Calculated properties

HSE06 run on ScSe in P-6m2 (remark: doubtful: it includes the strain energy of another functional's geometry) finished: heat of formation = -1.68 eV per atom
PBEsol run on InAl4P4Sb in #160 finished: heat of formation = -0.37 eV per atom
r²SCAN run on Cd2HgS2Se in #44 finished: heat of formation = -0.61 eV per atom
LAK run on CsScTe2 in R-3m (remark: doubtful: it includes the strain energy of another functional's geometry) finished: heat of formation = -1.35 eV per atom
HSE06 run on LaWO4 in Cmmm finished: heat of formation = -2.48 eV per atom
rev-vdW-DF2 run on Hf2Ta3Pt in #166 finished: heat of formation = -0.42 eV per atom
r²SCAN run on Rb3LuBrCl5 in #1 finished: heat of formation = -2.39 eV per atom
PET-OMat-S (machine-learned potential) run on CaTiIrIn in F-43m finished: heat of formation = -0.27 eV per atom